Q: What does PBEsol give for cubic AgSnBi (F-43m, cubic)?
A: The D(E) averaged from about 0.2 eV below to about 0.2 eV above EF is 0.357 states/eV per atom, the ⟨vF⟩ is 6.219 10⁵ m/s, the Hill shear modulus is 7.89 GPa, the polycrystalline Young's modulus (Hill) is 22.75 GPa, the c11 is 86.95 GPa and the c12 is 53.84 GPa.

Task: estimate the TM result for B19 WIr (Pmma) (+0.8% biaxial strain in the (001) plane).
Answer: D(E) averaged from about 0.2 eV below to about 0.2 eV above EF 0.610 states/eV per atom, ⟨vF⟩ 5.771 10⁵ m/s, elastic strain energy 4.259 meV/atom and half-trace of the in-plane stress tensor (compression negative) 5.990 GPa